Computed values

formula; space group; system; theory; remark; result
Re4SeTe7; P3m1; on the lattice of W4SeTe7; rev-vdW-DF2; -; "average nearest-neighbor distance ⟨d_NN⟩ 2.677 Å; mean distance between the rhenium site and the 6 closest atoms 2.686 Å"
HgPbSTe; R3m; with the lattice vectors of CdPbSTe; DFT (PBEsol); -; "average nearest-neighbor distance ⟨d_NN⟩ 2.889 Å; mean distance between the mercury site and the 6 closest atoms 2.904 Å"
GeGa2Te4; R-3m; on the lattice of GeIn2Te4; DFT (PBEsol); -; "average nearest-neighbor distance ⟨d_NN⟩ 2.857 Å; mean distance between the gallium site and the 6 closest atoms 2.946 Å"
GaAlN2 (gallium aluminum nitride); C2/m; with the lattice vectors of ScAlN2; DFT (r2SCAN); -; "average nearest-neighbor distance ⟨d_NN⟩ 2.131 Å; mean distance between the gallium site and the 6 closest atoms 2.164 Å"
RbAg3O2; P-3m1; on the lattice of CsAg3O2; DFT (PBE); -; "average nearest-neighbor distance ⟨d_NN⟩ 2.356 Å; mean distance between the rubidium site and the 18 closest atoms 3.934 Å"
rutile HfO2; -; +3% strain along the [110] axis, no transverse cell relaxation; DFT (PBEsol); -; "average nearest-neighbor distance ⟨d_NN⟩ 2.093 Å; minimum first-shell distance around Hf 2.083 Å; first-shell Hf bond distance (max.) 2.146 Å"
Nd2O2Se; P-3m1; ε_biax = +2% in the (0001) plane, all other strains zero; DFT (PBE); -; "average nearest-neighbor distance ⟨d_NN⟩ 2.476 Å; minimum first-shell distance around O 2.317 Å; first-shell O bond distance (max.) 2.428 Å"
PbZnSSe; R3m; with the lattice vectors of CdZnSSe; DFT (PBEsol); -; "average nearest-neighbor distance ⟨d_NN⟩ 2.375 Å; mean distance between the lead site and the 4 closest atoms 2.697 Å"
ZrHfN2 (zirconium hafnium nitride); P4/mmm; with the lattice vectors of ZrTiN2; DFT (PBE); -; "average nearest-neighbor distance ⟨d_NN⟩ 2.218 Å; mean distance between the hafnium site and the 6 closest atoms 2.225 Å"
GaAlNAs; P3m1; +4.5% shear strain between [0001] and [1-100]; DFT (PBE); -; "average nearest-neighbor distance ⟨d_NN⟩ 2.074 Å; minimum first-shell distance around As 2.363 Å; first-shell As bond distance (max.) 2.476 Å"
Cu2ScAlO4; P-6m2; +3% biaxial strain in the (11-20) plane, other dimensions held; DFT (PBEsol); -; "average nearest-neighbor distance ⟨d_NN⟩ 1.927 Å; minimum first-shell distance around Sc 2.094 Å; first-shell Sc bond distance (max.) 2.110 Å"
TiO2(B); C2/m; ε_biax = +3% in the (001) plane, all other strains zero; DFT (LDA); -; "average nearest-neighbor distance ⟨d_NN⟩ 1.871 Å; minimum first-shell distance around Ti 1.770 Å; first-shell Ti bond distance (max.) 2.138 Å"
TiSiC2; P3m1; with the lattice vectors of HfSiC2; DFT (PBEsol); -; "average nearest-neighbor distance ⟨d_NN⟩ 1.999 Å; mean distance between the titanium site and the 4 closest atoms 2.077 Å"
InGaAs2 (indium gallium arsenide); R-3m; with the lattice vectors of InGaSb2; DFT (r2SCAN); -; "average nearest-neighbor distance ⟨d_NN⟩ 2.915 Å; mean distance between the arsenic site and the 6 closest atoms 2.962 Å"
AuO2 (gold oxide); Cmcm; ε_biax = +3% in the (001) plane, all other strains zero; PBE+D3(BJ); doubtful; "average nearest-neighbor distance ⟨d_NN⟩ 2.035 Å; minimum first-shell distance around Au 2.034 Å; first-shell Au bond distance (max.) 2.036 Å"
VSe2; -; sheet; DFT (PBE); -; "average nearest-neighbor distance ⟨d_NN⟩ 2.498 Å; thickness d from the bottommost to the topmost atom 3.154 Å; a 3.356 Å; mean distance between the vanadium site and the 6 closest atoms 2.498 Å"
MnGeS2; C2/m; ε_biax = -1.5% in the (001) plane, all other strains zero; DFT (PBE); -; "average nearest-neighbor distance ⟨d_NN⟩ 2.590 Å; minimum first-shell distance around Ge 2.687 Å; first-shell Ge bond distance (max.) 2.690 Å"
ScAlP2 (scandium aluminum phosphide); P3m1; with the lattice vectors of GaAlP2; DFT (PBEsol); -; "average nearest-neighbor distance ⟨d_NN⟩ 2.321 Å; mean distance between the scandium site and the 4 closest atoms 2.422 Å"
Sr2TiRuO6 (strontium titanium ruthenium oxide); P4/mmm; ε_biax = +3.6% in the (100) plane, all other strains zero; DFT (r2SCAN); -; "average nearest-neighbor distance ⟨d_NN⟩ 2.153 Å; minimum first-shell distance around Sr 2.806 Å; first-shell Sr bond distance (max.) 2.898 Å"
MgSnN2 (magnesium tin nitride); R3m; ε_biax = +3% in the (11-20) plane, all other strains zero; DFT (PBEsol); -; "average nearest-neighbor distance ⟨d_NN⟩ 2.072 Å; minimum first-shell distance around Mg 2.097 Å; first-shell Mg bond distance (max.) 2.234 Å"
Sc3In2Al3N8 (scandium indium aluminum nitride); Cm; ε_biax = +2.25% in the (010) plane, all other strains zero; DFT (PBE); -; "average nearest-neighbor distance ⟨d_NN⟩ 2.116 Å; minimum first-shell distance around In 2.252 Å; first-shell In bond distance (max.) 2.421 Å"
V-W compound VW; I4_1/amd; ε_biax = -4.5% in the (001) plane, all other strains zero; DFT (PBEsol); -; "average nearest-neighbor distance ⟨d_NN⟩ 2.575 Å; minimum first-shell distance around W 2.575 Å; first-shell W bond distance (max.) 2.575 Å"
ZrHfS4 (zirconium hafnium sulfide); P-6m2; with the lattice vectors of ZrMoS4; PBE+D3(BJ); -; "average nearest-neighbor distance ⟨d_NN⟩ 2.514 Å; mean distance between the hafnium site and the 6 closest atoms 2.510 Å"
Cs2LiVO4 (cesium lithium vanadium oxide); Cmc2_1; ε_biax = +2% in the (001) plane, all other strains zero; DFT (PBEsol); -; "average nearest-neighbor distance ⟨d_NN⟩ 2.087 Å; minimum first-shell distance around Li 1.927 Å; first-shell Li bond distance (max.) 2.077 Å"
Cd5S3Se2; Cm; ε_biax = +3% in the (001) plane, all other strains zero; DFT (PBE); -; "average nearest-neighbor distance ⟨d_NN⟩ 2.635 Å; minimum first-shell distance around Cd 2.610 Å; first-shell Cd bond distance (max.) 2.744 Å"
Ti2WMoSi4 (titanium tungsten molybdenum silicide); Pmm2; ε_biax = +3% in the (001) plane, all other strains zero; DFT (PBEsol); -; "average nearest-neighbor distance ⟨d_NN⟩ 2.647 Å; minimum first-shell distance around W 2.627 Å; first-shell W bond distance (max.) 3.141 Å"
Ni2InSb (nickel indium antimonide); Pmn2_1; +2% strain along the [100] axis, no transverse cell relaxation; DFT (PBE); -; "average nearest-neighbor distance ⟨d_NN⟩ 2.575 Å; minimum first-shell distance around Sb 2.507 Å; first-shell Sb bond distance (max.) 2.643 Å"
ScHf3; P63/mmc; +1.6% uniaxial strain along [0001], other dimensions held; DFT (PBE); -; "average nearest-neighbor distance ⟨d_NN⟩ 3.165 Å; minimum first-shell distance around Sc 3.169 Å; first-shell Sc bond distance (max.) 3.219 Å"
YSc2Ga2N5 (yttrium scandium gallium nitride); R-3m; with the lattice vectors of YSc2In2N5; DFT (PBEsol); -; "average nearest-neighbor distance ⟨d_NN⟩ 2.293 Å; mean distance between the gallium site and the 6 closest atoms 2.268 Å"
InPO4; Pnma; +2.4% strain along the [010] axis, no transverse cell relaxation; DFT (r2SCAN); -; "average nearest-neighbor distance ⟨d_NN⟩ 1.623 Å; minimum first-shell distance around In 2.059 Å; first-shell In bond distance (max.) 2.319 Å"
CdGa2SnO6 (cadmium gallium tin oxide); P-3m1; with the lattice vectors of CdAl2SnO6; r2SCAN+D3(BJ); -; "average nearest-neighbor distance ⟨d_NN⟩ 1.935 Å; mean distance between the gallium site and the 4 closest atoms 1.875 Å"
CsF (cesium fluoride); Pm-3m; with the lattice vectors of TlF; DFT (PBEsol); -; "average nearest-neighbor distance ⟨d_NN⟩ 2.881 Å; mean distance between the cesium site and the 8 closest atoms 2.881 Å"